r2SCAN predicts that Bi_Ta in rock-salt TaC in Fm-3m, cubic (1 out of 27) has an a-axis lattice constant of 4.487 Å, a mean distance between the dopant and its 6 nearest neighbours of 2.334 Å and a ΔV/V (per-atom volumes) of 1.639 %.